Computed values

## CaCu2Na2Se6Si2 (C2, monoclinic)
r2SCAN+rVV10 results
density: 4.06 g/cm³
energy above competing phases: 43 meV/atom
cohesive energy: 3.88 eV/atom

## Bi14Mo5O36 (C2, monoclinic)
HSE results
calculated band gap: 3.80 eV

## Mg5Ag9 (Cm)
r²SCAN results
energy of formation: -0.14 eV per atom

## LiIn4Al3As6Te2 (P-4m2)
r2SCAN+rVV10 results
volume: 26.9 Å³ per atom

## As2SnSr (I4/mcm, tetragonal), elements: metals
r2SCAN+rVV10 results
energy of the cheapest swap of two unlike atoms: 1.98 eV

## Hf2MnN4 (Pnnm, orthorhombic)
r²SCAN results
shear modulus: 86 GPa
Young's modulus: 229 GPa

## N10Ti2W7 (I4/mmm, tetragonal), neutral vacancy on the N sublattice (V_N)
r²SCAN results
change of the net moment by a vacancy: 0.00 μB

## Al7Mn7Ni2 (Pmm2, orthorhombic)
r²SCAN results
calculated band gap: 0.00 eV

## Al2Co2Ge(01-11) (P-3m1, trigonal), non-spin-polarized
r²SCAN results
work function: 4.51 eV

## Cl6Nb2Zr (P-1, triclinic)
HSE results
calculated least direct gap: 1.49 eV

## Al3FeO24Pb4Sr4V4 (P-43m, cubic)
HSE results
largest atomic moment: 4.00 μB
magnetisation: 0.00 T
lead of parallel spins over the best other order: -25 meV per magnetic atom

## Ca3MoO6 (P2_1/c, monoclinic)
r2SCAN+rVV10 results
density: 4.10 g/cm³
energy above competing phases: 3 meV/atom
cohesive energy: 5.96 eV/atom

## Ag4O19Ru6 (I23, cubic)
r²SCAN results
volume: 12.8 Å³ per atom

## Mg4Se3Te (Pm-3m, cubic), H in an interstitial position (H_i)
r2SCAN+rVV10, against HSE06's band edges results
defect's donor level, below the conduction-band bottom: 0.28 eV
defect's acceptor level, above the valence-band top: 1.74 eV
defect's deepest level, from the nearer band edge: 0.28 eV
formation energy of interstitial H⁺ at the valence-band top: 0.58 eV

## Mg4MnNbN6 (C2)
r²SCAN results
density: 4.58 g/cm³
energy above competing phases: 102 meV/atom
cohesive energy: 4.70 eV/atom
states at Fermi level: 0.35 per eV per atom

## Ge7Si (P-43m, cubic)
r²SCAN results
net moment: 0.00 μB per atom

## Ca4HfP2Se3 (R-3m, rhombohedral)
evGW0 from r2SCAN results
least direct gap by evGW0: 1.90 eV

## As2STe2 (R-3m, rhombohedral)
r2SCAN+rVV10 results
density: 5.65 g/cm³
energy above competing phases: 28 meV/atom
cohesive energy: 2.87 eV/atom

## O8Pb3Sr2 (C2/m, monoclinic)
r²SCAN results
shear modulus: 35 GPa
Young's modulus: 93 GPa

## W2Si3 (I4/mmm)
r²SCAN results
density: 10.98 g/cm³
energy above competing phases: 220 meV/atom
cohesive energy: 6.05 eV/atom
states at Fermi level: 0.58 per eV per atom

## AlLaO5Sr2 (Ima2, orthorhombic), site: Sr2
an estimate of Ce³⁺'s light (r2SCAN+U ΔSCF and a learned potential's force constants) results
estimated Stokes shift of Ce³⁺: 0.44 eV
estimated width of each of Ce³⁺'s two emission bands at 300 K: 271 meV

## F3O3Rb2SrTa (R3m, rhombohedral)
a fit to the RPA's screening (on r2SCAN's bands) results
inverse range of the screening: 1.37 Å⁻¹

## AgHfSbSe4(100) (P4_122, tetragonal), slab: large
the study of adsorption in HSE06 (starting from r2SCAN's structures) results
adsorption energy of CO by HSE06: -0.39 eV

## Au9N10PdTa12 (Pmm2, orthorhombic)
r²SCAN results
energy of formation: -0.84 eV per atom